Relaxed structures from a DFT study of the reaction CO2* → CO* + O* on Ru/Si-terminated CsCl-type RuSi(110) precovered with 12.3 O per nm²

They can include metastable forms and reference structures, such as a clean host or a free molecule. Learned potentials proposed many of the starting structures, and made any amorphous part.

A slab (O12Ru32Si32), relaxed in rev-vdW-DF2 with the first 32 atoms held:
76
Lattice="10.1525 0 0 -3.3842 9.5719 0 0 0 22.5" pbc="T T F"
Ru 0.846 1.196 6
Si 3.384 1.196 6
Ru 5.922 1.196 6
Si 8.46 1.196 6
Si 0 3.59 6
Ru 2.538 3.59 6
Si 5.076 3.59 6
Ru 7.614 3.59 6
Ru -0.846 5.982 6
Si 1.692 5.982 6
Ru 4.23 5.982 6
Si 6.768 5.982 6
Si -1.692 8.375 6
Ru 0.846 8.375 6
Si 3.384 8.375 6
Ru 5.922 8.375 6
Si 0 0 8.072
Ru 2.538 0 8.072
Si 5.076 0 8.072
Ru 7.614 0 8.072
Ru -0.846 2.393 8.072
Si 1.692 2.393 8.072
Ru 4.23 2.393 8.072
Si 6.768 2.393 8.072
Si -1.692 4.786 8.072
Ru 0.846 4.786 8.072
Si 3.384 4.786 8.072
Ru 5.922 4.786 8.072
Ru -2.538 7.179 8.072
Si 0 7.179 8.072
Ru 2.538 7.179 8.072
Si 5.076 7.179 8.072
Ru 0.825 1.205 10.044
Ru 7.614 3.609 10.037
Ru -0.849 5.985 10.031
Ru 4.233 5.978 10.047
Ru 5.929 8.368 10.031
Si 3.3 1.232 10.053
Ru 5.961 1.172 10.119
Si 8.502 1.194 10.093
Ru 2.53 3.611 10.053
Si 5.054 3.649 10.097
Si 3.428 8.337 10.065
Ru 0.857 8.359 10.122
Si 1.712 5.948 10.152
Si 6.748 6.029 10.231
Si -1.764 8.372 10.213
Si 0.03 3.595 10.306
Ru 4.256 2.351 12.012
Ru 2.507 0.056 12.077
Si -1.667 4.75 12.07
Ru 2.586 7.208 12.114
Ru 4.298 9.477 12.062
Ru 9.029 2.332 12.172
Ru 6.044 4.66 12.17
Ru 0.759 5.136 12.219
Ru -2.35 7.079 12.184
Si 6.682 2.213 12.362
Si 0.04 7.437 12.395
Si 5.146 0 12.49
O 2.597 1.862 13.007
O 4.33 7.713 13.041
O 9.25 0.514 13.155
O 4.439 3.938 13.227
O 0.375 3.333 13.444
O 5.907 1.151 13.548
O 2.353 5.682 13.464
O 0.825 8.567 13.543
Si 5.537 6.679 13.617
Si -2.845 9.396 13.615
Si 1.588 2.483 14.145
Si 3.471 4.774 14.242
O 6.711 7.844 14.164
O 0.992 1.038 14.752
O 4.599 5.87 14.819
O 2.555 3.582 14.985
